At the r²SCAN level, Pmc21 MgZnO$_{2}$ doped with 1.3×10^21 cm^-3 H on O sites (3.12% substitution) (ordered alloy, periodic array of neutral dopants, site beside 2 Mg and 2 Zn, at the undoped r2SCAN lattice, site symmetry m, no spin-orbit coupling) (remark: the same calculation in HSE06 missed its lab check; another form is close in energy, and other methods may prefer it) shows an optical effective mass of the conduction electrons of 0.637 m_e and an unscreened plasma frequency of 1.69 eV.
At the TASK on r2SCAN geometries level, wurtzite CdS (P63mc) with Ga on 6.25% of the Cd sites (1.2×10²¹ cm⁻³) (periodic array of neutral dopants, at the undoped r2SCAN+rVV10 lattice, no spin-orbit coupling) (remark: the same calculation in HSE06 missed its lab check; the mass is rough, as the band is strongly mixed) shows an optical effective mass of the conduction electrons of 0.515 m_e and an unscreened plasma frequency of 1.83 eV.
At the HSE06 on r2SCAN geometries level, Zn$_{2}$SnO$_{4}$ (P$_{4122}$) with 12.5% Ga substitution for Zn (3.1×10²¹ cm⁻³) (uncharged dopants in a regular array, each next to 6 oxygen atoms, r2SCAN lattice as before doping, point symmetry 2 at the dopant, SOC ignored) (remark: this method missed its lab check; another form is close in energy, and other methods may prefer it) shows an optical effective mass of the conduction electrons of 0.546 m_e and an unscreened plasma frequency of 2.79 eV.
According to r²SCAN, P63mc ZnO containing 2.6×10²¹ cm⁻³ of Mo_Zn substitutional defects (6.25% of Zn sites) (neutral dopant superlattice, lattice fixed at the undoped r2SCAN value, C$_{s}$ site, without SOC) (remark: the same calculation in HSE06 missed its lab check; another form is close in energy, and other methods may prefer it) has an optical effective mass of the conduction electrons of 0.704 m_e and an unscreened plasma frequency of 2.28 eV.
At the LAK on r2SCAN+rVV10 geometries level, Si-doped γ-InSe (space group R3m), 2% Si on the In sublattice, 3.4×10²⁰ cm⁻³ (bulk layered material, dopants in the neutral charge state, periodically repeated, on the site beside 3 Se and 1 In below the midplane of its layer (along z), pristine-host r2SCAN+rVV10 cell, 3m point symmetry, without SOC) (remark: the same calculation in HSE06 missed its lab check; another form is close in energy, and other methods may prefer it; the sampled k-points may miss some valleys) shows an optical effective mass of the conduction electrons of 0.356 m_e and an unscreened plasma frequency of 1.15 eV.
According to TASK on r2SCAN geometries, P63mc GaN containing 2.7×10²¹ cm⁻³ of Hf_Ga substitutional defects (6.25% of Ga sites) (without spin-orbit coupling, periodic arrangement of neutral dopant atoms, undoped bulk r2SCAN cell dimensions) (remark: the same calculation in HSE06 missed its lab check; the mass is rough, as the band is strongly mixed) has an optical effective mass of the conduction electrons of 0.689 m_e and an unscreened plasma frequency of 2.34 eV.
At the r²SCAN level, Zn$_{2}$SnO$_{4}$ (P$_{4122}$) with 12.5% Al substitution for Zn (3.1×10²¹ cm⁻³) (periodically repeated neutral dopants, site with 6 O neighbors, r2SCAN lattice constants of the pristine host, no SOC) (remark: the same calculation in HSE06 missed its lab check) shows an optical effective mass of the conduction electrons of 0.624 m_e and an unscreened plasma frequency of 2.61 eV.
According to HSE06 on r2SCAN geometries, InSb (F-43m) with Si on 6.25% of the In sites (9.0×10²⁰ cm⁻³) (periodic array of neutral dopants, at the undoped r2SCAN+rVV10 lattice, no spin-orbit coupling) (remark: this method missed its lab check; the sampled k-points may miss some valleys) has an optical effective mass of the conduction electrons of 0.203 m_e and an unscreened plasma frequency of 2.47 eV.
At the r²SCAN level, antimony-doped diamond (Fd-3m, 3.12% of C sites substituted, 5.5×10²¹ cm⁻³) (without spin-orbit coupling, periodic arrangement of neutral dopant atoms, undoped bulk r2SCAN cell dimensions) (remark: the same calculation in HSE06 missed its lab check) shows an optical effective mass of the conduction electrons of 0.517 m_e and an unscreened plasma frequency of 3.85 eV.
According to LAK on r2SCAN geometries, Zn2SnO4 (P4122) with H on 1.56% of the O sites (7.7×10²⁰ cm⁻³) (periodic array of neutral dopants, site beside 3 Zn and 1 Sn, at the undoped r2SCAN lattice, site symmetry 1, no spin-orbit coupling) (remark: the same calculation in HSE06 missed its lab check) has an optical effective mass of the conduction electrons of 0.474 m_e and an unscreened plasma frequency of 1.50 eV.
According to TASK on r2SCAN geometries, Te-site-doped ZnTe (F-43m) with 5.6×10²⁰ Br atoms per cm³ (3.12% of that sublattice) (without spin-orbit coupling, r2SCAN+rVV10 cell size and shape kept as before doping, periodically spaced neutral dopants) (remark: the same calculation in HSE06 missed its lab check; the sampled k-points may miss some valleys) has an optical effective mass of the conduction electrons of 0.277 m_e and an unscreened plasma frequency of 1.66 eV.
At the r²SCAN level, Zn$_{2}$SnO$_{4}$ (P$_{4122}$) with 25% Ta substitution for Sn (3.1×10²¹ cm⁻³) (without spin-orbit coupling, periodic arrangement of neutral dopant atoms, undoped bulk r2SCAN cell dimensions) (remark: the same calculation in HSE06 missed its lab check; the mass is rough, as the band is strongly mixed) shows an optical effective mass of the conduction electrons of 0.761 m_e and an unscreened plasma frequency of 2.36 eV.